Computed values

With DD-r2SCAN, we obtain for a complex of a nitrogen-site vacancy and hydrogen in an interstitial position in beta-N4Si3 (nitrogen site having 3 silicon neighbours, mean distance 1.73 Å, excess of spin-up over spin-down worth 0 μB at charge 0 and 1 μB at charge -1, charge -1 relaxed to a metastable form) (remark: one charge is never the lowest (negative U)) a charge-state transition level (0/-1) referenced to the VBM of 5.36 eV and a charge-state transition level (0/-1) under the CBM of 1.60 eV. Calculations on S on O's site next to a vacancy of Ga in beta-Ga2O3 [C2/m] (on the Ga site with 4 O neighbours at a mean 1.84 Å and the O site with 4 Ga neighbours at a mean 2.01 Å, net spin 1 μB at charge +2 and 0 μB at charge +1, in a metastable form at charge +2 and +1) with r²SCAN (remark: it has rearranged away from the named sites; one charge is never the lowest (negative U); the same atoms are lower as another defect; this method missed its lab check) yield a charge-state transition level (+2/+1) referenced to the VBM of 0.85 eV and a charge-state transition level (+2/+1) under the CBM of 2.17 eV. With DD-RSH-CAM, we obtain for a substitutional silicon impurity at the barium site in rhombohedral BaO3Ti a charge-state transition level (+2/-1) referenced to the VBM of 3.95 eV and a charge-state transition level (+2/-1) under the CBM of 1.24 eV. Calculations on a substitutional yttrium impurity at the silicon site in 4H-CSi [P63mc, hexagonal] (Si_k site, net magnetic moment 0 μB when the charge is +1 and 1 μB when it is 0) with HSE06 (remark: the spin is unsure; may be a broken-symmetry spin state) yield a charge-state transition level (+1/0) referenced to the VBM of 0.24 eV and a charge-state transition level (+1/0) under the CBM of 2.90 eV. With DD-r2SCAN, we obtain for a substitutional tantalum impurity at the gallium site in cubic GaP (most stable geometry for each charge state) (remark: the spin is unsure; not checked against measurements) a charge-state transition level (0/-1) referenced to the VBM of 2.21 eV, a pressure coefficient of ε(0/-1) − E_V of -8 meV/GPa and a pressure coefficient of the depth of the (0/-1) charge transition level below the conduction band edge of -10 meV/GPa. Calculations on a complex of a substitutional sodium impurity at the calcium site and a substitutional sodium impurity at the calcium site in cubic CaF2 (most stable geometry for each charge state) with HSE06 (remark: the spin is unsure; not checked against measurements) yield a charge-state transition level (0/-1) referenced to the VBM of 1.32 eV, a pressure coefficient of ε(0/-1) − E_V of -3 meV/GPa and a pressure coefficient of the depth of the (0/-1) charge transition level below the conduction band edge of 79 meV/GPa. Calculations on a complex of a substitutional lanthanum impurity at the zirconium site and an oxygen-site vacancy in zircon (O4SiZr) (most stable geometry for each charge state) with HSE06 (remark: not checked against measurements) yield a charge-state transition level (+1/-1) referenced to the VBM of 3.69 eV, a pressure coefficient of ε(+1/-1) − E_V of -6 meV/GPa and a pressure coefficient of the depth of the (+1/-1) charge transition level below the conduction band edge of 33 meV/GPa. With HSE06, we obtain for a complex of a substitutional aluminum impurity at the gallium site and a gallium-site vacancy in wurtzite GaN [P63mc, hexagonal] (μ_tot(q = -2) = 1 μB, μ_tot(q = -3) = 0 μB) a charge-state transition level (-2/-3) referenced to the VBM of 2.20 eV and a charge-state transition level (-2/-3) under the CBM of 1.01 eV. Calculations on interstitial Au in Bi3SbTe6 [R-3m] (an ordered alloy) with r2SCAN+rVV10 with HSE06 band edges (remark: a lower state may be missing; spin-orbit coupling matters here, and is left out; less sure for a partly filled d or f shell; a charge may not be stable; this method missed its lab check) yield a charge-state transition level (+1/-1) referenced to the VBM of 0.67 eV and a charge-state transition level (+1/-1) under the CBM of 0.03 eV. Calculations on a substitutional iridium impurity at the boron site in zincblende BN with DD-RSH-CAM (remark: spin-orbit coupling matters here, and is left out; less sure for a partly filled d or f shell) yield a charge-state transition level (-1/-2) referenced to the VBM of 6.08 eV and a charge-state transition level (-1/-2) under the CBM of 0.46 eV. With r²SCAN, we obtain for a complex of a substitutional silicon impurity at the aluminum site and a nitrogen-site vacancy in w-AlN (net spin moment: 1 μB for charge -1, 0 μB for charge -2, metastable defect configuration for charge -1) (remark: one charge is never the lowest (negative U); this method missed its lab check) a charge-state transition level (-1/-2) referenced to the VBM of 4.03 eV and a charge-state transition level (-1/-2) under the CBM of 0.88 eV. Calculations on a vacancy of In beside an adatom of H in free-standing monolayer InSe with HSE06 (remark: one charge is never the lowest in HSE06 (negative U); a lower state was found; such values missed their lab check) yield a charge-state transition level (+2/+1) referenced to the VBM of 0.31 eV, a charge-state transition level (+2/+1) under the CBM of 1.96 eV and a (+2/+1) charge transition level relative to the vacuum level of -6.13 eV.